DFT results

## La2AgInSe5 (space group Pnma)
r2SCAN+rVV10 results
mean Bader charge (Ag): 0.25 e
mean Bader charge (La): 1.85 e
mean Bader charge (In): 1.23 e
mean Bader charge (Se): -1.03 e

## Co2BaS3 (space group Cmcm)
r²SCAN results
mean Bader charge (Ba): 1.56 e
mean Bader charge (Co): 0.78 e
mean Bader charge (S): -1.04 e

## YSc3(BO3)4 (space group P-1)
r²SCAN results
mean Bader charge (Y): 2.33 e
mean Bader charge (Sc): 2.19 e
mean Bader charge (B): 2.42 e
mean Bader charge (O): -1.55 e

## K2NiWO2(PO4)2 (space group P41212)
r2SCAN+U results
mean Bader charge (K): 0.89 e
mean Bader charge (Ni): 1.44 e
mean Bader charge (W): 3.21 e
mean Bader charge (P): 3.88 e
mean Bader charge (O): -1.42 e

## BaIr2GaB (space group I4mm)
r²SCAN results
mean Bader charge (Ba): 1.30 e
mean Bader charge (Ir): -0.71 e
mean Bader charge (Ga): 0.11 e
mean Bader charge (B): 0.01 e

## Ru3ScC (space group Pm-3m)
r²SCAN results
mean Bader charge (Sc): 1.62 e
mean Bader charge (Ru): -0.19 e
mean Bader charge (C): -1.05 e

## La2Ca3Si4 (space group Pnma)
r²SCAN results
mean Bader charge (Ca): 1.33 e
mean Bader charge (La): 1.43 e
mean Bader charge (Si): -1.71 e

## In2MgBaGe (space group Imm2)
r²SCAN results
mean Bader charge (Ba): 1.23 e
mean Bader charge (Mg): 1.42 e
mean Bader charge (In): -0.62 e
mean Bader charge (Ge): -1.41 e

## FeYGe3 (space group I4mm)
r²SCAN results
mean Bader charge (Y): 1.72 e
mean Bader charge (Fe): -0.35 e
mean Bader charge (Ge): -0.46 e

## NiFe3 (space group P2/m)
r²SCAN results
mean Bader charge (Fe): 0.12 e
mean Bader charge (Ni): -0.35 e

## Cs3PO4 (space group Pnma)
r²SCAN results
mean Bader charge (Cs): 0.86 e
mean Bader charge (P): 3.82 e
mean Bader charge (O): -1.60 e

## SnHgRb2Br6 (space group R-3)
r2SCAN+rVV10 results
mean Bader charge (Rb): 0.88 e
mean Bader charge (Hg): 0.74 e
mean Bader charge (Sn): 1.22 e
mean Bader charge (Br): -0.62 e

## Tb2O2Se (space group P-3m1)
r²SCAN results
mean Bader charge (Tb): 2.08 e
mean Bader charge (O): -1.41 e
mean Bader charge (Se): -1.34 e

## In5Mg3Ca2 (space group Ibam)
r²SCAN results
mean Bader charge (Ca): 1.38 e
mean Bader charge (Mg): 1.34 e
mean Bader charge (In): -1.36 e

## CuNi3U2Si4 (space group P-4m2)
r²SCAN results
mean Bader charge (U): 1.58 e
mean Bader charge (Ni): -0.82 e
mean Bader charge (Cu): -0.40 e
mean Bader charge (Si): -0.08 e

## SrPt2ZnSi2 (space group P-3m1)
r²SCAN results
mean Bader charge (Sr): 1.44 e
mean Bader charge (Pt): -1.64 e
mean Bader charge (Zn): 0.62 e
mean Bader charge (Si): 0.61 e

## NdPd2O4 (space group I41/a)
r²SCAN results
mean Bader charge (Nd): 2.25 e
mean Bader charge (Pd): 1.02 e
mean Bader charge (O): -1.07 e

## GaZnCu4TiSc (space group P4/mmm)
r²SCAN results
mean Bader charge (Sc): 1.52 e
mean Bader charge (Ti): 1.36 e
mean Bader charge (Cu): -0.64 e
mean Bader charge (Zn): -0.19 e
mean Bader charge (Ga): -0.12 e

## HgCuTlSe2 (space group P2/c)
r2SCAN+rVV10 results
mean Bader charge (Tl): 0.58 e
mean Bader charge (Cu): 0.32 e
mean Bader charge (Hg): 0.34 e
mean Bader charge (Se): -0.62 e

## Al3Au2Sr (space group C2/m)
r²SCAN results
mean Bader charge (Sr): 1.40 e
mean Bader charge (Au): -2.88 e
mean Bader charge (Al): 1.46 e

## GaRbO2 (space group Pbca)
r²SCAN results
mean Bader charge (Rb): 0.84 e
mean Bader charge (Ga): 1.92 e
mean Bader charge (O): -1.38 e

## NbAgTl2S4 (space group Fddd)
r2SCAN+rVV10 results
mean Bader charge (Tl): 0.65 e
mean Bader charge (Ag): 0.34 e
mean Bader charge (Nb): 1.85 e
mean Bader charge (S): -0.87 e

## RhCuO2 (space group P6_3/mmc)
r²SCAN results
mean Bader charge (Cu): 0.61 e
mean Bader charge (Rh): 1.36 e
mean Bader charge (O): -0.99 e

## Al5Au7Y (space group Imm2)
r²SCAN results
mean Bader charge (Y): 1.84 e
mean Bader charge (Au): -1.52 e
mean Bader charge (Al): 1.75 e

## BiSnLa4Te2 (space group P2/m)
r2SCAN+rVV10 results
mean Bader charge (La): 1.54 e
mean Bader charge (Sn): -1.80 e
mean Bader charge (Bi): -1.60 e
mean Bader charge (Te): -1.37 e

## AlBe4Np2Si3 (space group P-4m2)
r²SCAN results
mean Bader charge (Np): 1.25 e
mean Bader charge (Be): 1.25 e
mean Bader charge (Al): -0.20 e
mean Bader charge (Si): -2.44 e

## Cr2TaB6 (space group P6/mmm)
r²SCAN results
mean Bader charge (Ta): 1.59 e
mean Bader charge (Cr): 1.12 e
mean Bader charge (B): -0.64 e

## Mg2TiRh5B2 (space group P4/mbm)
r²SCAN results
mean Bader charge (Mg): 1.63 e
mean Bader charge (Ti): 1.46 e
mean Bader charge (Rh): -0.92 e
mean Bader charge (B): -0.05 e

## Al3Sc5Ca (space group P6_3/mcm)
r²SCAN results
mean Bader charge (Ca): 1.15 e
mean Bader charge (Sc): 1.21 e
mean Bader charge (Al): -2.40 e

## mu-Nb6Co7 (space group R-3m)
r²SCAN results
mean Bader charge (Nb): 0.67 e
mean Bader charge (Co): -0.57 e

## In3PdNi2Mg3 (space group P-62m)
r²SCAN results
mean Bader charge (Mg): 1.56 e
mean Bader charge (Ni): -0.84 e
mean Bader charge (Pd): -1.99 e
mean Bader charge (In): -0.33 e

## InScF6 (space group R-3)
r²SCAN results
mean Bader charge (Sc): 2.28 e
mean Bader charge (In): 2.26 e
mean Bader charge (F): -0.76 e